First-principles data

| Formula | Symmetry | System | Functional | Remark | (3+/2+) charge transition level above the VBM [eV] | (3+/2+) charge transition level below the CBM [eV] |
|---|---|---|---|---|---|---|
| 1T-HfS2 | P-3m1 | Si on S's site | HSE06 | not converged with the cell's size; a lower state may be missing | 1.42 | 0.44 |